Calculated properties

- gaseous LuF2, name: lutetium difluoride: ωB97X-D3(BJ) harmonic wavenumber (mode 1 of 3 in ascending order) 121 cm-1, harmonic wavenumber (mode 2 of 3 in ascending order) 577 cm-1, harmonic wavenumber (mode 3 of 3 in ascending order) 600 cm-1